- amorphous multicomponent oxide with In, Ga and Zn cations in a mole ratio of 1:3:6, Ga atom (neighbours O at 1.82, 1.85, 1.85 and 1.95 Å; nearest metal In at 3.05 Å), no defects, quench #8: LAK ΔSCF on r2SCAN geometries (remark: not checked against measurements; a learned potential made the glass) Ga 2p core-level shift (CLS) from the mean Ga binding energy in the pristine film 0.18 eV
- the reaction CCCHCO* → CCHCC* + O* on Ir(100): rev-vdW-DF2 (remark: not checked against measurements) reaction energy E_rxn, non-interacting separate adsorbates 0.25 eV